Simulation summary

WTi₂C₂ (space group R3m, No. 160) by r²SCAN -> cell length a 3.033 Å, lattice parameter c 21.82 Å
Pd₄Sr₂As₃Sb (space group P4̄m2, No. 115) by r²SCAN -> cell length a 4.476 Å, lattice parameter c 10.40 Å
BiSc₅Se₄ (space group Immm, No. 71) by r²SCAN -> cell length a 3.943 Å, unit-cell edge length b 5.600 Å, lattice parameter c 19.68 Å, density 5.730 g cm⁻³, mean nearest-neighbor separation 2.739 Å, minimum atomic pair distance r_min 2.700 Å
Zn₂AgY₅ (space group Fmmm, No. 69) by r²SCAN -> cell length a 10.43 Å, unit-cell edge length b 10.43 Å, lattice parameter c 15.31 Å
MgCaBa₃ (space group Cmcm, No. 63) by r²SCAN -> cell length a 6.443 Å, unit-cell edge length b 25.02 Å, lattice parameter c 6.413 Å
zinc monoselenide (ZnSe) (space group P4₂/mnm, No. 136), P_Se, sublattice concentration 1/16 by r²SCAN -> cell length a 6.854 Å, lattice parameter c 4.034 Å, mean distance between the dopant and its 4 nearest neighbours 2.314 Å, ΔV_atom/V_atom -0.908 %
CoIrGe₄ (space group P4/mmm, No. 123), Pt_Ir, sublattice concentration 1/4 by r²SCAN -> cell length a 4.030 Å, lattice parameter c 5.920 Å, mean distance between the dopant and its 8 nearest neighbours 2.595 Å, ΔV_atom/V_atom 0.576 %
GaCuZrGe (space group P4/nmm, No. 129) by r²SCAN -> cell length a 3.830 Å, lattice parameter c 9.013 Å
UNi4Zn (space group F-43m), Cu substituting for Ni, 1 in 16 by r²SCAN -> cell length a 6.804 Å, mean distance between the dopant and its 6 nearest neighbours 2.402 Å, ΔV_atom/V_atom 0.525 %
ullmannite-type BiIrSe by HSE06 -> cell length a 6.303 Å, density 12.73 g cm⁻³, mean nearest-neighbor separation 2.593 Å, minimum atomic pair distance r_min 2.546 Å; vs experimental value: a = 6.29 Å (pyrite type, 298 K, ordered), density = 12.82 g/cm³ (pyrite type, 298 K, ordered, X-ray density)
Co₂CrW (space group P4/mmm, No. 123) by r²SCAN -> cell length a 3.598 Å, lattice parameter c 3.616 Å
AlGa₂Ni₃ (space group P3̄m1, No. 164) by r²SCAN -> cell length a 4.057 Å, lattice parameter c 4.985 Å
Zr₅Te₄ (space group I4/m, No. 87), Hf_Zr (7-fold site), sublattice concentration 1/15 by r²SCAN -> cell length a 10.85 Å, lattice parameter c 3.875 Å, mean distance between the dopant and its 7 nearest neighbours 2.993 Å, ΔV_atom/V_atom -0.342 %
GeSb₄Se₄ (space group P3̄m1, No. 164), Al_Ge, 25% Al-doped by r²SCAN+rVV10 (remark: doubtful: the k-mesh, or the interpolation on it, may be too coarse) -> cell length a 4.079 Å, lattice parameter c 16.82 Å, mean distance between the dopant and its 6 nearest neighbours 2.675 Å, ΔV_atom/V_atom -0.697 %
LaYSbTe (space group R3m) by r²SCAN -> cell length a 4.490 Å, lattice parameter c 22.11 Å
wurtzite-stannite CdCu₂SiS₄, Ta_Cd, sublattice concentration 1/4 by HSE06 -> cell length a 7.617 Å, unit-cell edge length b 6.511 Å, lattice parameter c 6.241 Å, mean distance between the dopant and its 4 nearest neighbours 2.428 Å, ΔV_atom/V_atom -0.739 %
WNb₂TaS₈ (space group R3m, No. 160) by r²SCAN+D3(BJ) -> cell length a 3.288 Å, lattice parameter c 72.86 Å
Ga₄Zn₃PtBa₂ (space group P4̄m2, No. 115), Al_Pt, sublattice concentration 1/4 by r²SCAN -> cell length a 4.457 Å, lattice parameter c 11.00 Å, mean distance between the dopant and its 4 nearest neighbours 2.669 Å, ΔV_atom/V_atom 0.412 %
1T-vanadium(IV) selenide (space group P3̄m1, No. 164), I_Se, sublattice concentration 1/18 by rVV10 -> cell length a 3.431 Å, lattice parameter c 6.264 Å, mean distance between the dopant and its 3 nearest neighbours 2.821 Å, ΔV_atom/V_atom 2.299 %
La3GeSe2 (space group C2/m), Sb substituting for Ge, 1 in 5 by r²SCAN -> cell length a 7.587 Å, unit-cell edge length b 13.14 Å, lattice parameter c 4.396 Å, mean distance between the dopant and its 6 nearest neighbours 3.178 Å, ΔV_atom/V_atom 0.845 %
KBOC (K₃B₆O₁₀Cl) (space group R3m, No. 160), Cs_K, sublattice concentration 1/9 by HSE06 -> cell length a 10.09 Å, lattice parameter c 9.065 Å, mean distance between the dopant and its 6 nearest neighbours 2.996 Å, ΔV_atom/V_atom 1.630 %
CdI2-type SiS2 (space group P-3m1), Pb substituting for Si, 1 in 9 by r²SCAN+rVV10 -> cell length a 3.343 Å, lattice parameter c 5.944 Å, mean distance between the dopant and its 6 nearest neighbours 2.563 Å, ΔV_atom/V_atom 4.737 %
ordered Sn₀.₂₅Si₀.₇₅ (space group P3m1, No. 156) by r²SCAN -> cell length a 4.028 Å, lattice parameter c 13.39 Å
Zr₂Hf₃C₃N₂ (space group Cm, No. 8), S_C (site 1 of 3), sublattice concentration 1/9 by r²SCAN -> cell length a 5.722 Å, unit-cell edge length b 3.301 Å, lattice parameter c 13.58 Å, mean distance between the dopant and its 6 nearest neighbours 2.524 Å, ΔV_atom/V_atom 2.694 %
ZrTi2TaN4 (space group P2/m), Sn substituting for Zr, 1 in 4 by r²SCAN -> cell length a 5.362 Å, unit-cell edge length b 3.084 Å, lattice parameter c 5.365 Å, mean distance between the dopant and its 6 nearest neighbours 2.184 Å, ΔV_atom/V_atom 0.596 %
Sc₂As (space group P4/nmm, No. 129) by r²SCAN -> cell length a 3.988 Å, lattice parameter c 7.473 Å, density 4.607 g cm⁻³, mean nearest-neighbor separation 2.777 Å, minimum atomic pair distance r_min 2.756 Å
ruthenium monoboride (RuB) (space group Immm, No. 71), Fe_Ru, 25% Fe-doped by r²SCAN -> cell length a 2.873 Å, unit-cell edge length b 4.862 Å, lattice parameter c 5.620 Å, mean distance between the dopant and its 6 nearest neighbours 2.132 Å, ΔV_atom/V_atom -4.321 %
θ-CuAl₂ (space group I4/mcm, No. 140), Na_Al, 3.12% Na-doped by r²SCAN -> cell length a 6.033 Å, lattice parameter c 4.806 Å, mean distance between the dopant and its 15 nearest neighbours 3.004 Å, ΔV_atom/V_atom 1.244 %
AgPt₂Sc (space group I4/mmm, No. 139), Cd_Ag, sublattice concentration 1/8 by r²SCAN -> cell length a 4.134 Å, lattice parameter c 7.744 Å, mean distance between the dopant and its 12 nearest neighbours 2.875 Å, ΔV_atom/V_atom 0.405 %
pyrite-type magnesium dioxide, Ba_Mg, sublattice concentration 1/16 by HSE06 -> cell length a 4.913 Å, mean distance between the dopant and its 6 nearest neighbours 2.530 Å, ΔV_atom/V_atom 5.022 %
Pb₃SSe₂ (space group C2/c, No. 15), Cl_S, sublattice concentration 1/6 by r²SCAN -> cell length a 7.472 Å, unit-cell edge length b 12.99 Å, lattice parameter c 7.558 Å, mean distance between the dopant and its 6 nearest neighbours 3.182 Å, ΔV_atom/V_atom 0.852 %
WLuBa₂O₆ (space group Fm3̄m, No. 225) by r²SCAN -> cell length a 8.325 Å